Computed values

## bare RuAl(110), C atom (bonded to H, C and S, and to Ru of the surface; one of 2 alike) of intact adsorbed thiophene, coverage 1.00 per nm²
PBEsol ΔSCF on r2SCAN+rVV10 geometries results
remark: not checked against measurements; at best metastable, as a reacted form is lower
core-level C 1s binding-energy shift (relative to C bonded to H, C and S in gaseous thiophene, after adding the adsorbate-free surface's work function): -1.61 eV

## Rh(111) (clean surface), C atom (in CO; bonded to O, and to 3 Rh of the surface) of reacted Co(CO)3(NO) (split into C2CoNO3 (on Rh) and CO (on Rh)), at a coverage of 1.01/nm²
PBEsol ΔSCF on r2SCAN+rVV10 geometries results
remark: not checked against measurements; other products may be lower
binding-energy shift ΔEb of the C 1s photoemission peak after adding the work function of the surface without adsorbates, taking C attached to O and Co in gas-phase Co(CO)3(NO) as zero: -3.16 eV

## clean (100) surface of silicon with p(2×2) ordering of buckled dimers, C atom (bonded to 3 H and Al; one of 2 alike) of intact adsorbed AlMe2Cl, at a coverage of 0.85/nm²
HSE06 ΔSCF on r2SCAN+rVV10 geometries results
remark: not checked against measurements; partly dissociated, with a bond stretched by over 18%; at best metastable, as a reacted form is lower
C 1s BE shift from the vapor-phase Me2AlCl value for C with bonds to 3 H and Al: -1.69 eV

## AlN(10-10) fully covered with Al-NH2 and N-H groups (one NH2 per top Al, one H per top N), C atom (in C9H24HfN3; bonded to 2 H, N and C; one of 3 alike) of the adsorbed product of the step N-H* + Hf(NEtMe)4 → N-Hf(NEtMe)3* + HNEtMe, at a coverage of 1.08/nm²
PBEsol ΔSCF on r2SCAN+rVV10 geometries results
remark: not checked against measurements; the product may have lower forms
C 1s XPS peak shift in binding energy, referenced to C with bonds to 2 H, N and C in Hf(NEtMe)4 vapour: -1.63 eV

## nitrided SiO2 on the polar faces of 4H-SiC, C atom (bonded to 1 O at 1.57 Å and 3 Si at 1.92 to 2.00 Å; 2.0 Å from the defect's centre; 0.8 Å into the 4H-SiC from the interface at the C face (000-1) of 4H-SiC) at interstitial H (charge +1; 0.8 Å into the amorphous SiO2 from the interface at the C face (000-1) of 4H-SiC) in a stack
PBEsol ΔSCF on HSE06 geometries results
remark: atoms' shifts narrowly missed their lab check; one small model of the interface; a final state kept from drawing electrons into an empty level
C 1s CLS vs. the mean BE inside defect-free 4H-SiC: 3.12 eV
initial-state component of the C 1s binding-energy shift, referenced to the average peak position inside pristine 4H-SiC: 3.05 eV
C 1s final-state shift with respect to the mean line in the interior of pristine 4H-SiC: 0.07 eV

## clean (100) surface of germanium with p(2×2) ordering of buckled dimers, C atom (bonded to 3 H and O) of intact adsorbed MeOH, at a coverage of 0.78/nm²
r2SCAN ΔSCF on r2SCAN+rVV10 geometries results
remark: not checked against measurements; less sure, as electrons probably drifted into a level that the hole pulls down
C 1s binding energy shift relative to C bonded to 3 H and O in gas-phase methanol: -0.76 eV
final-state (screening) part of the C 1s shift (relative to C bonded to 3 H and O in gaseous MeOH): -2.33 eV

## hydroxylated (-111) face of monoclinic-phase HfO2 bearing 2.3 terminal and 2.3 bridging OH groups per square nanometer, C atom (in C3H9HfNO; bonded to 2 H, N and C) of the adsorbed product of the step (O)2Hf(NEtMe)2* + H2O → (O)2Hf(NEtMe)(OH)* + HNEtMe (earlier: Hf(NEtMe)4 binds at O-H and loses NEtMe as HNEtMe, then the grafted group loses NEtMe as HNEtMe to another O-H), at a coverage of 0.76/nm²
r2SCAN ΔSCF on r2SCAN+rVV10 geometries results
remark: not checked against measurements; the product may have lower forms
C 1s XPS peak shift in binding energy, referenced to C with bonds to 2 H, N and C in Hf(NEtMe)4 vapour: -0.04 eV
initial-state part of the C 1s shift (relative to C bonded to 2 H, N and C in gaseous Hf(NEtMe)4): 0.67 eV
final-state (screening) part of the C 1s shift (relative to C bonded to 2 H, N and C in gaseous Hf(NEtMe)4): -0.71 eV

## Cu(111) (clean surface), C atom (bonded to 2 O and C) of intact adsorbed CF3COOH, at a coverage of 1.14/nm²
RPBE ΔSCF on r2SCAN+rVV10 geometries results
remark: not checked against measurements
binding-energy shift ΔEB of the C 1s level from that of C bound to 2 O and one C in gaseous CF3COOH after addition of the adsorbate-free surface's work function φ: -3.83 eV

## Ru(0001) (clean surface), C atom (in C6H7; bonded to H and 2 C, and to Ru of the surface; one of 4 alike) of reacted Pt(MeCp)Me3 (split into C2H6Pt (on Ru), C6H7 (on Ru) and CH3 (on Ru)), at a coverage of 0.99/nm²
r2SCAN ΔSCF on r2SCAN+rVV10 geometries results
remark: not checked against measurements; other products may be lower
core-level C 1s binding-energy shift (relative to C bonded to H, 2 C and Pt in gaseous Pt(MeCp)Me3, 1.41, 1.43 and 2.33 Å from its heavy neighbours, after adding the adsorbate-free surface's work function): -1.14 eV
initial-state part of the C 1s shift (relative to C bonded to H, 2 C and Pt in gaseous Pt(MeCp)Me3, 1.41, 1.43 and 2.33 Å from its heavy neighbours, after adding the adsorbate-free surface's work function): 1.25 eV
final-state (screening) part of the C 1s shift (relative to C bonded to H, 2 C and Pt in gaseous Pt(MeCp)Me3, 1.41, 1.43 and 2.33 Å from its heavy neighbours, after adding the adsorbate-free surface's work function): -2.39 eV

## 4H-SiC(0001), with one OH on each top Si atom, C atom (bonded to 3 H and C; one of 3 alike) of intact adsorbed AlEt3, coverage 1.02 per nm²
r2SCAN ΔSCF on r2SCAN+rVV10 geometries results
remark: not checked against measurements; an idealized termination
C 1s chemical shift ΔEb against C with 3 H and one C as neighbours in a free triethylaluminium (TEAl) molecule: -1.67 eV
initial-state part of the C 1s shift (relative to C bonded to 3 H and C in gaseous AlEt3): -0.58 eV
final-state (screening) part of the C 1s shift (relative to C bonded to 3 H and C in gaseous AlEt3): -1.09 eV

## (101) surface of α-cristobalite SiO2 with a single-silanol density of 4.9 nm⁻², C atom (in C4H12NO3Si; bonded to 2 H, O and N) of the adsorbed product of the step O-SiMe2(NMe2)* + O3 → O-SiMe2(NMeCH2-OOOH)* (earlier: SiMe2(NMe2)2 binds at O-H and loses NMe2 as HNMe2), at a coverage of 0.61/nm²
PBEsol ΔSCF on r2SCAN+rVV10 geometries results
remark: not checked against measurements; the product may have lower forms
C 1s binding energy shift relative to C bonded to 3 H and one N in gas-phase SiMe2(NMe2)2: 2.27 eV

## bare anatase-phase TiO2 (101) substrate, C atom (in C2H6N; bonded to 3 H and N; one of 2 alike) of the adsorbed product of the step SiMe3(NMe2) → SiMe3* + NMe2*, at a coverage of 0.86/nm²
PBEsol ΔSCF on r2SCAN+rVV10 geometries results
remark: not checked against measurements; the product may have lower forms
C 1s core-electron binding energy (CEBE) relative to that of C with 3 H and one N as bonded neighbours in the free Me3SiNMe2 molecule: -0.64 eV

## amorphous InGaZnO4 with 6.9 OH groups/nm², C atom (bonded to 3 H and N; one of 8 alike) of intact adsorbed Zr(NMe2)4, at a coverage of 0.86/nm²
HSE06 ΔSCF on r2SCAN+rVV10 geometries results
remark: not checked against measurements; one small patch, and a learned potential made the glass; the surface is metastable, as it has a lower form; at best metastable, as a reacted form is lower
C 1s BE shift vs. C bonded to 3 H and N in TDMAZ vapor: -0.41 eV

## β-Si3N4(0001) termination carrying 6.0 NH2 + 6.0 NH per nm², C atom (bonded to 3 H and C; one of 2 alike) of intact adsorbed AlMe2(OiPr), at a coverage of 0.67/nm²
PBEsol ΔSCF on r2SCAN+rVV10 geometries results
remark: not checked against measurements
C 1s CLS (zero at C attached to 3 H and C in gas-phase Me2AlOiPr): -1.86 eV

## bare (0001) surface of α-Al2O3, C atom (in CH3; bonded to 3 H, and to Al of the surface) of reacted SiHMe3 (split into C2H7Si (on Al and O) and CH3 (on Al)), at a coverage of 0.73/nm²
r2SCAN ΔSCF on r2SCAN+rVV10 geometries results
remark: not checked against measurements; other products may be lower
core-level C 1s binding-energy shift (relative to C bonded to 3 H and Si in gaseous SiHMe3): -1.81 eV
initial-state part of the C 1s shift (relative to C bonded to 3 H and Si in gaseous SiHMe3): -0.78 eV
final-state (screening) part of the C 1s shift (relative to C bonded to 3 H and Si in gaseous SiHMe3): -1.03 eV

## Pt(111) (clean surface), C atom (in C10H9Ru; bonded to H, 2 C and Ru; one of 9 alike) of the adsorbed product of the step RuCp2 → C10H9Ru* + H* (RuCp2 dissociates at a C-H bond of a ring), at a coverage of 0.94/nm²
r2SCAN ΔSCF on r2SCAN+rVV10 geometries results
remark: not checked against measurements; the program warned about the relaxation's electronic state; the product may have lower forms; a charge-transfer final state, so the main line may lie higher
C 1s XPS chemical shift vs. C bonded to H, 2 C and Ru in RuCp2 vapor with the work function of the adsorbate-free surface added: 0.52 eV
final-state (screening) part of the C 1s shift (relative to C bonded to H, 2 C and Ru in gaseous RuCp2, after adding the adsorbate-free surface's work function): -1.92 eV

## bare CoSi2(111), ending in a Si-Co-Si trilayer, C atom (in C8H24N4Ta; bonded to 3 H and N; one of 8 alike) of reacted Ta(NMe2)5 (split into C8H24N4Ta (on Co and Si) and C2H6N (on Si)), coverage 0.91 per nm²
r2SCAN ΔSCF on r2SCAN+rVV10 geometries results
remark: not checked against measurements; other products may be lower
C 1s binding energy shift relative to C bonded to 3 H and N in gas-phase Ta(NMe2)5, with the work function of the adsorbate-free surface added: -0.27 eV
initial-state part of the C 1s shift (relative to C bonded to 3 H and N in gaseous Ta(NMe2)5, after adding the adsorbate-free surface's work function): 1.70 eV
final-state (screening) part of the C 1s shift (relative to C bonded to 3 H and N in gaseous Ta(NMe2)5, after adding the adsorbate-free surface's work function): -1.97 eV

## Mo(110) (clean surface), C atom (bonded to H and 2 C, and to Mo of the surface; C-C 1.43 to 1.45 Å, C-surface Mo 2.55 Å; one of 3 alike) of intact adsorbed benzene, at a coverage of 0.89/nm²
RPBE ΔSCF on r2SCAN+rVV10 geometries results
remark: not checked against measurements
core-level C 1s binding-energy shift (relative to C bonded to H and 2 C in gaseous C6H6, after adding the adsorbate-free surface's work function): -1.26 eV

## clean NiSi(010) surface (indexed in Pnma with b as the shortest axis), C atom (bonded to H, N and C, and to Si of the surface) of intact adsorbed pyridine, at a coverage of 0.89/nm²
r2SCAN ΔSCF on r2SCAN+rVV10 geometries results
remark: not checked against measurements; the thin slab distorts; the surface is metastable, as it has a lower form
core-level C 1s binding-energy shift (relative to C bonded to H, N and C in gaseous pyridine, after adding the adsorbate-free surface's work function): -1.38 eV
initial-state part of the C 1s shift (relative to C bonded to H, N and C in gaseous pyridine, after adding the adsorbate-free surface's work function): 1.32 eV
final-state (screening) part of the C 1s shift (relative to C bonded to H, N and C in gaseous pyridine, after adding the adsorbate-free surface's work function): -2.70 eV

## tungstenite (tungsten disulfide) (P63/mmc), vacancy–C defect pair (v_S–C_S), 2H polytype, at the measured lattice, charge 0, atom: C with 3 W at 1.97 Å, part of the defect
r2SCAN ΔSCF results
remark: such values missed their lab check
C 1s XPS chemical shift vs. C on the S site (q = -2): 2.08 eV
initial-state component of the C 1s XPS chemical shift, referenced to carbon substituting for sulfur in the -2 charge state: 1.74 eV
final-state component of the C 1s CLS (vs. C_S with q = -2): 0.34 eV

## Ir(111) surface with a 1/4 ML (2×2) oxygen overlayer in fcc hollow sites, C atom (bonded to 3 H and N; C-N 1.40 Å; one of 2 alike) of intact adsorbed SiMe2(NMe2)2, at a coverage of 0.98/nm²
RPBE ΔSCF on r2SCAN+rVV10 geometries results
remark: not checked against measurements
EB(C 1s) + Φ(adsorbate-free surface) − EB(C 1s, C bonded to 3 H and N in SiMe2(NMe2)2 gas): -0.70 eV

## monoclinic gallium(III) oxide, C–C defect pair (C_O–C_O), charge +2, on the O site with 3 Ga at 1.84 to 1.94 Å, atom: C with 1 C at 1.25 Å and 3 Ga at 2.01 to 2.31 Å, part of the defect
r2SCAN ΔSCF results
remark: such values missed their lab check; less sure, as charge may have moved towards the hole
C 1s core-level binding energy shift relative to interstitial C in charge state +4: -7.55 eV
core-hole screening contribution to the C 1s binding-energy shift with respect to the carbon interstitial with charge +4: -0.67 eV

## W(110) (clean surface), C atom (bonded to H, N and C, and to 2 W of the surface) of intact adsorbed pyridine, at a coverage of 0.88/nm²
PBEsol ΔSCF on r2SCAN+rVV10 geometries results
remark: not checked against measurements
core-level C 1s binding-energy shift (relative to C bonded to H, N and C in gaseous pyridine, after adding the adsorbate-free surface's work function): -1.13 eV

## hydroxylated monoclinic ZrO2(-111), with 4.5 bridging OH per nm², C atom (in C6H18HfN3; bonded to 3 H and N; one of 6 alike) of the adsorbed product of the step O-H* + Hf(NMe2)4 → O-Hf(NMe2)3* + HNMe2, coverage 0.75 per nm²
r2SCAN ΔSCF on r2SCAN+rVV10 geometries results
remark: not checked against measurements; the product may have lower forms
C 1s ΔBE (ref.: C bound to 3 H and 1 N in gaseous Hf[N(CH3)2]4): -0.91 eV
initial-state contribution to the C 1s core-level shift relative to C bonded to 3 H and N in gas-phase Hf(NMe2)4: 0.26 eV
final-state contribution to the C 1s binding energy shift relative to C bonded to 3 H and N in gas-phase Hf(NMe2)4: -1.17 eV